Simulation summary

Compound & Symmetry & System & Method & Remark & Result \\
\hline
adsorbed ZnCl$_2$ on Cu(111) & - & - & detailed balance with unit sticking on optB88-vdW//rev-vdW-DF2 & the same calculation in rev-vdW-DF2 missed its lab check on binding energies; some starts fell apart, so it may be short-lived & log10(k$_d$/s⁻¹) for desorption at 200 °C 1.5; log10(k$_d$/s⁻¹) for desorption at 300 °C 3.9; log10(k$_d$/s⁻¹) for desorption at 400 °C 5.5 \\
isolated H⁰–Mg⁰ atom pair & - & lowest electronic state found & scalar-relativistic r2SCAN & - & E$_{HOMO}$ at R = 0.6 Å -3.49 eV; E$_{HOMO}$ at R = 0.7 Å -3.54 eV; E$_{HOMO}$ at R = 0.8 Å -3.59 eV; E$_{HOMO}$ at R = 0.9 Å -3.65 eV; E$_{HOMO}$ at R = 1 Å -3.72 eV; E$_{HOMO}$ at R = 1.1 Å -3.79 eV \\
reaction TaH3Cp2* + H* → TaH2Cp2* + H2* on Si-terminated TaSi2(10-12) & - & - & r2SCAN+rVV10//rev-vdW-DF2 & the same calculation in rev-vdW-DF2 missed its lab check & activation energy E$_a$ (reference: reactants adsorbed separately) 1.07 eV \\
NiLuP & #194 & r2SCAN structure & r2SCAN + spin-orbit coupling & - & ballistic conductance per unit area across the (0001) plane 0.398 ×10¹⁵ S/m²; ballistic conductance per unit area across the (10-10) plane 0.449 ×10¹⁵ S/m²; ballistic conductance per unit area across the (11-20) plane 0.446 ×10¹⁵ S/m²; ballistic conductance per unit area across the (10-11) plane 0.448 ×10¹⁵ S/m² \\
2H-WS$_2$ & - & Ir$_{W}$ center & r2SCAN+rVV10 with HSE06 band edges & - & highest thermodynamically stable charge state 1 e; lower limit of the stable charge states -1 e \\
intermediate of the gas-phase ligand exchange Co(tmeda)Cl2 + AlH3 → CoH(tmeda)Cl + AlH2Cl & - & quartet, with both the old and the new bonds; tmeda: tetramethylethylenediamine & ωB97X-D3(BJ) & - & Co–Cl distance (bond broken in the reaction) 2.49 Å; Mayer bond order (MBO) of the Co–Cl bond cleaved during the reaction 0.38; Al–H distance (bond broken in the reaction) 1.69 Å; Mayer bond order (MBO) of the Al–H bond cleaved during the reaction 0.56; Co–H distance (bond formed in the reaction) 1.76 Å; Co-H Mayer bond order (bond formed by the reaction) 0.40 \\
gas-phase dissociation Mo(MeCp)(CO)(NO) → Mo(CO)(NO) + MeCp & - & - & PBE0-D3(BJ)//ωB97X-D3(BJ) & not checked against measurements; the double hybrid and the other functionals disagree; a ground state's spin is unsure & bond dissociation energy (BDE) at 0 K 4.39 eV \\
SiClF$_3$_ad → SiClF$_2$_ad + F_ad on IrSi (011) (Si-terminated, axes b < a < c) & - & - & harmonic transition-state theory on RPBE//rev-vdW-DF2 & - & log10 of the backward rate constant in site⁻¹ s⁻¹ at 300 °C and unit coverages -5.9; log10 of the reaction probability per gas-surface collision at 300 °C -14.2 \\
α-cristobalite SiO$_2$(101) surface with 4.9 single silanol groups per nm² & - & Zn atom (in C2H5Zn; bonded to C, and to O of the surface) of the adsorbed product of the step O-SiMe3* + ZnEt2 → O-ZnEt* + SiMe3Et (earlier: SiMe3(NMe2) binds at O-H and loses NMe2 as HNMe2), coverage 0.61 per nm² & r2SCAN ΔSCF on r2SCAN+rVV10 geometries & its lab check passed, but had no case like this; its calibration, in a metal, may not carry over; the product may have lower forms & Zn 2p3/2 XPS binding energy referred to the vacuum level of the surface before adsorption and calibrated to a single measured peak 1028.15 eV \\
bare TiSi$_2$ (001) substrate (C54 phase) & - & C atom (bonded to 3 H and C; 2.9 Å above the adsorbate-free surface's top heavy atom) of intact adsorbed acetone, coverage 0.64 per nm² & r2SCAN ΔSCF on r2SCAN+rVV10 geometries & its lab check passed, but had no case like this; the thin slab distorts; the surface is metastable, as it has a lower form & C 1s BE (vs. E$_F$, one-point calibration to experiment) 285.07 eV \\
hydroxylated monoclinic HfO$_2$(001) with 7.6 μ-OH per nm², after adsorbing 3.8 HCl/nm² & - & 1.05 nm² cell & r2SCAN+rVV10 & - & highest occupied energy level of the slab with respect to vacuum -7.97 eV; CBM of the slab vs. vacuum -3.49 eV \\
N occupying the oxygen site in amorphous 2:1:2 In-Ga-Zn oxide & - & at an O site originally bonded to Zn at 1.88 Å, Ga at 2.07 Å, In at 2.16 Å, In at 2.34 Å & DFT (r2SCAN) & a learned potential made the glass; not checked against measurements, and a related check on crystals missed; one site in one model & incorporation energy of ½N$_2$ into the O vacancy (initial charge 0, final charge -1, Fermi energy at the CBM, negative if exothermic) 0.26 eV; incorporation energy of ½N$_2$ into the O vacancy (initial charge +2, final charge -1, Fermi energy at the CBM, negative if exothermic) 1.14 eV \\
coincidence interface of NiAl(110) with two sheets of graphene & - & matched at 9:20 surface cells, rotated by 30°, graphene strained by 0.8% and -1.2% & DFT (r2SCAN) & not checked against measurements; an idealized interface & work of separation between the interfacial NiAl layer and the rest of the NiAl 3.67 J m-2 \\
CH$_3$NH* → CH$_3$* + NH* on Si-terminated NbSi$_2$(10-12) & - & - & harmonic transition-state theory on r2SCAN+rVV10//rev-vdW-DF2 & the same calculation in rev-vdW-DF2 missed its lab check on barriers; the surface itself rearranges & decadic logarithm of the forward rate coefficient in s⁻¹ at 200 °C -10.6; decadic logarithm of the forward rate coefficient in s⁻¹ at 300 °C -6.3; decadic logarithm of the forward rate coefficient in s⁻¹ at 400 °C -3.2; log10 of the backward rate constant in site⁻¹ s⁻¹ at 300 °C and unit coverages -14.0 \\
amorphous HfO$_2$ on an amorphous In$_2$O$_3$ substrate & - & In atom (bonded to 4 O at 2.06 to 2.16 Å; 0.9 Å into the amorphous HfO2 from the interface) in a stack & PBEsol ΔSCF on HSE06 geometries & atoms' shifts narrowly missed their lab check; one small model of the interface; includes this model's interface dipole & indium 3d binding energy minus its average over the interior of the amorphous In$_2$O$_3$ layer 0.29 eV; ΔE$_B$(In 3d, initial state) relative to the amorphous In$_2$O$_3$ interior mean 0.28 eV; In 3d final-state shift vs. the mean BE inside the a-In$_2$O$_3$ layer 0.01 eV \\
free-standing (101) slab of tetragonal (P42/nmc) Hf$_{0.5}$Zr$_{0.5}$O$_2$ with 6 cation layers & - & indexed on a 3.6 × 3.6 × 5.2 Å cell, Hf and Zr in alternate planes, bare, doped with 1 Ge for Hf per 45 Å² cell, dopants in the second cation layer & LDA on r2SCAN+rVV10 geometries & not checked against measurements & Ge dissolution energy from rutile-phase GeO$_2$, with monoclinic HfO$_2$ as by-product 0.220 eV per Ge; doping-induced shift of the dopant-side vacuum level relative to the far-side vacuum level 0.08 eV \\